NiAs-type CuSn, (101̄0) facet, 14.1 Å film by LDA -> surface energy σ 1.06 J m⁻²
GeSb2SeTe3 [R3m], sheet, 1 layer by rev-vdW-DF2 -> computed minimum direct energy gap 0.795 eV
InCuNa₂P₂, film with its surfaces parallel to the (001) planes, about 7 Å thick, with Hg for the outermost Na by PBE -> mean nearest-neighbour (NN) spacing 2.827 Å, distance between the outermost atomic planes 6.224 Å, substituent–host nearest-neighbor distance in the film 3.314 Å
alpha-WSi₂ by PBEsol (remark: doubtful: it includes the strain energy of another functional's geometry) -> ΔE_f -0.44 eV per atom; vs observed: formation enthalpy -91.8 kJ/mol